Calculated properties

SevenNet-l3i5 (machine-learned potential) predicts that rhombohedral YNiAuZn in R3m (+0.75% (0001) biaxial strain) has an average volume per atom of 18.7 Å³ per atom.